1. rhombohedral Al2O6SiZn in R3: HLE17 calculated smallest direct gap 5.750 eV
2. trigonal GeS2Se2Ti in P-3m1: rVV10 density 4.364 g/cm³, mean distance to the nearest neighbour 2.532 Å, lattice constant a 3.560 Å, lattice constant c 11.88 Å, mean distance from the Ti site to its 6 nearest neighbours 2.475 Å
3. B1 BrK: r2SCAN shear modulus (Hill average) 8.67 GPa, Young's modulus (Hill average) 22.04 GPa, elastic constant C11 39.08 GPa, elastic constant C12 4.53 GPa, elastic constant C44 5.25 GPa, Poisson's ratio (Hill average) 0.271; vs lab value: shear modulus = 7.86 GPa (rock salt, 300 K, Hill average of single-crystal constants, ultrasonic pulse), Young's modulus = 26.9 GPa (cubic, single crystal), C11 = 33.57 GPa (fcc, single crystal, 300 K, isothermal, converted from adiabatic, ultrasonic), C12 = 5.8 GPa (cubic, single crystal, 298 K), C44 = 5.1 GPa (NaCl structure, 298 K, adiabatic), Poisson's ratio = 0.275 (rock salt, 300 K, Hill average of single-crystal constants, ultrasonic pulse)
4. tetragonal Ag2GaLuSe4 in I-4: WC formation energy -0.7 eV/atom